Calculated properties

Formula & Symmetry & System & Method & Remark & Result \\
\hline
TaHfGe & Ima2 & - & rev-vdW-DF2 & doubtful: it includes the strain energy of another functional's geometry & E_form -0.43 eV atom⁻¹ \\
Na2HgSnSSe3 & Cm & - & DFT-PBEsol & - & density 4.485 g/cm³; mean nearest-neighbour distance 2.558 Å; cell parameter a 8.252 Å; lattice parameter b 8.392 Å; unit-cell edge length c 7.844 Å; conventional unit-cell parameter β 120.2 ° \\
Cs2GeF2Cl4 & I4/mmm & P = 2 GPa & DFT-r2SCAN & - & calculated direct gap E_g,dir 3.328 eV \\
Na2SrSbH & P4/mmm & on the lattice of Na2CaSbH & DFT-HSE06 & - & calculated direct gap E_g,dir 1.696 eV \\
B19 WIr & Pmma & -0.75% biaxial strain in the (100) plane & MS1 & - & average DOS within approximately ±0.2 eV of the Fermi level 0.572 states/eV per atom; average Fermi velocity 6.121 10⁵ m/s; energy difference ΔE with respect to the unstrained lattice 4.022 meV atom⁻¹; avg. in-plane stress (+ = tension) -5.946 GPa \\
Ag2Ni3Ba & P6/mmm & cell parameters taken from BaPt3Ag2 & DFT (LDA) & - & average DOS within approximately ±0.2 eV of the Fermi level 1.179 states/eV per atom; highest spin magnetic moment among all atomic sites 0.035 μB \\
NiSrTeO6 & P312 & - & DFT-PBEsol & - & stiffness matrix element C13 60.74 GPa; stiffness matrix element C33 127.8 GPa; stiffness matrix element C44 43.42 GPa; Poisson's ratio (Hill) 0.294; longitudinal sound velocity v_l (polycrystalline) 5.802 km/s; transverse sound velocity v_t of the polycrystalline aggregate 3.133 km/s \\
Ga2Sc2Y3N7 & R-3m & - & r²SCAN+D3(BJ)-ATM & - & E_form -1.48 eV atom⁻¹ \\
MoSnS4 & R3m & - & r²SCAN+rVV10 & - & E_form -0.57 eV atom⁻¹ \\
HfYNO2 & I212121 & cell parameters taken from ScHfNO2 & DFT-PBEsol & - & calculated energy band gap 2.23 eV \\
Cu2TaZr3Hf2 & I4mm & - & DFT-r2SCAN & - & density 10.06 g/cm³; mean nearest-neighbour distance 2.857 Å; cell parameter a 4.431 Å; unit-cell edge length c 15.78 Å; average bond length from Zr to its 13 closest atoms 3.074 Å; average bond length from Ta to its 13 closest atoms 3.030 Å \\
RbHSe & P21/m & - & DFT-HSE06 & - & density 3.038 g/cm³; mean nearest-neighbour distance 2.037 Å; cell parameter a 4.738 Å; lattice parameter b 5.412 Å; unit-cell edge length c 7.192 Å; conventional unit-cell parameter β 101.2 ° \\